Simulation summary

r²SCAN predicts that the (100) surface of α′-Ag3In [Pm-3m] (ending in half a plane of AgIn over 2 Ag) has a tensile surface stress averaged over directions of 0.7 N/m.
r²SCAN predicts that the (110) surface of L12 TiAl3 [Pm-3m] (ending in half a plane of TiAl over 2 Al) has a tensile surface stress averaged over directions of 2.4 N/m.
r2SCAN+rVV10 gives the (100) surface of Cd2Sn2SbAs3 [C2] (ending in half a plane of As over CdSn) a tensile surface stress averaged over directions of 0.9 N/m.
r²SCAN gives the (010) surface of Co8Pt3 [C2/m] (ending in Co8Pt3 over Co8Pt3) a tensile surface stress averaged over directions of 1.5 N/m.